Computed values

## Ca2 In4 Mg1 Zn3 in P-4m2
DFT (r2SCAN) results
optical reflectivity R at 450 nm: 60 %
optical reflectivity R at 550 nm: 58 %
optical reflectivity R at 633 nm: 61 %
optical reflectivity R at 650 nm: 62 %

## Au4 In1 Pd1 Sr1 in I-4m2
DFT (r2SCAN) results
optical reflectivity R at 450 nm: 57 %
optical reflectivity R at 550 nm: 57 %
optical reflectivity R at 633 nm: 63 %
optical reflectivity R at 650 nm: 65 %

## Bi1 Sn1 Zr1 in P4/nmm
r2SCAN+rVV10 results
optical reflectivity R at 450 nm: 52 %
optical reflectivity R at 550 nm: 50 %
optical reflectivity R at 633 nm: 50 %
optical reflectivity R at 650 nm: 49 %

## Mn1 Mo4 Ta5 in P4/mmm
DFT (r2SCAN) results
optical reflectivity R at 450 nm: 51 %
optical reflectivity R at 550 nm: 51 %
optical reflectivity R at 633 nm: 53 %
optical reflectivity R at 650 nm: 54 %

## C15 Laves phase CeMg2
DFT (r2SCAN) results
optical reflectivity R at 450 nm: 53 %
optical reflectivity R at 550 nm: 60 %
optical reflectivity R at 633 nm: 68 %
optical reflectivity R at 650 nm: 68 %

## C1 Ti3 Zn1 in C2/m
DFT (r2SCAN) results
optical reflectivity R at 450 nm: 45 %
optical reflectivity R at 550 nm: 49 %
optical reflectivity R at 633 nm: 51 %
optical reflectivity R at 650 nm: 51 %

## Ga4 Pd1 Y2 Zn3 in P-4m2
DFT (r2SCAN) results
optical reflectivity R at 450 nm: 54 %
optical reflectivity R at 550 nm: 57 %
optical reflectivity R at 633 nm: 58 %
optical reflectivity R at 650 nm: 58 %

## Ca1 Ir1 Pd1 Si2 in I-4m2
DFT (r2SCAN) results
optical reflectivity R at 450 nm: 43 %
optical reflectivity R at 550 nm: 48 %
optical reflectivity R at 633 nm: 61 %
optical reflectivity R at 650 nm: 62 %

## Bi1 Pd1 Pt1 in C2/m
DFT (r2SCAN) results
optical reflectivity R at 450 nm: 54 %
optical reflectivity R at 550 nm: 59 %
optical reflectivity R at 633 nm: 63 %
optical reflectivity R at 650 nm: 64 %

## Ag2 Au8 Sc1 in C2/m
DFT (r2SCAN) results
optical reflectivity R at 450 nm: 53 %
optical reflectivity R at 550 nm: 62 %
optical reflectivity R at 633 nm: 70 %
optical reflectivity R at 650 nm: 71 %

## Au1 Y3 Zn2 in P4/mmm
DFT (r2SCAN) results
optical reflectivity R at 450 nm: 45 %
optical reflectivity R at 550 nm: 49 %
optical reflectivity R at 633 nm: 48 %
optical reflectivity R at 650 nm: 49 %

## Zr6Rh2N in C2/m
DFT (r2SCAN) results
optical reflectivity R at 450 nm: 51 %
optical reflectivity R at 550 nm: 56 %
optical reflectivity R at 633 nm: 58 %
optical reflectivity R at 650 nm: 58 %

## Al1 W3 in Pm-3n
DFT (r2SCAN) results
optical reflectivity R at 450 nm: 56 %
optical reflectivity R at 550 nm: 57 %
optical reflectivity R at 633 nm: 54 %
optical reflectivity R at 650 nm: 55 %

## Au1 Mg5 Pt6 in Immm
DFT (r2SCAN) results
optical reflectivity R at 450 nm: 52 %
optical reflectivity R at 550 nm: 60 %
optical reflectivity R at 633 nm: 60 %
optical reflectivity R at 650 nm: 60 %

## Ag1 La5 Sn2 in I4/mmm
DFT (r2SCAN) results
optical reflectivity R at 450 nm: 48 %
optical reflectivity R at 550 nm: 61 %
optical reflectivity R at 633 nm: 60 %
optical reflectivity R at 650 nm: 60 %

## Y3MgRh8 in R3m
DFT (r2SCAN) results
optical reflectivity R at 450 nm: 60 %
optical reflectivity R at 550 nm: 66 %
optical reflectivity R at 633 nm: 69 %
optical reflectivity R at 650 nm: 69 %

## Cu1 Mg2 Zn3 in R-3m
DFT (r2SCAN) results
optical reflectivity R at 450 nm: 76 %
optical reflectivity R at 550 nm: 73 %
optical reflectivity R at 633 nm: 74 %
optical reflectivity R at 650 nm: 74 %

## N2 Sn2 Sr3 in I4/mmm
DFT (r2SCAN) results
optical reflectivity R at 450 nm: 36 %
optical reflectivity R at 550 nm: 30 %
optical reflectivity R at 633 nm: 31 %
optical reflectivity R at 650 nm: 34 %

## WMo3Te4S4 in P-6m2
r2SCAN+rVV10 results
optical reflectivity R at 450 nm: 42 %
optical reflectivity R at 550 nm: 41 %
optical reflectivity R at 633 nm: 43 %
optical reflectivity R at 650 nm: 44 %

## La2Pd4AuGe3 in P-4m2
DFT (r2SCAN) results
optical reflectivity R at 450 nm: 42 %
optical reflectivity R at 550 nm: 47 %
optical reflectivity R at 633 nm: 50 %
optical reflectivity R at 650 nm: 52 %

## ZrTaMo in Imma
DFT (r2SCAN) results
optical reflectivity R at 450 nm: 61 %
optical reflectivity R at 550 nm: 62 %
optical reflectivity R at 633 nm: 61 %
optical reflectivity R at 650 nm: 61 %

## 4Ha-NbSe2
r2SCAN+rVV10 results
optical reflectivity R at 450 nm: 40 %
optical reflectivity R at 550 nm: 35 %
optical reflectivity R at 633 nm: 32 %
optical reflectivity R at 650 nm: 32 %

## Ba2 Bi6 Pd1 in P-3m1
r2SCAN+rVV10 results
optical reflectivity R at 450 nm: 57 %
optical reflectivity R at 550 nm: 64 %
optical reflectivity R at 633 nm: 66 %
optical reflectivity R at 650 nm: 66 %

## Ir6 Sc1 Zr1 in P4/mmm
DFT (r2SCAN) results
optical reflectivity R at 450 nm: 46 %
optical reflectivity R at 550 nm: 58 %
optical reflectivity R at 633 nm: 60 %
optical reflectivity R at 650 nm: 60 %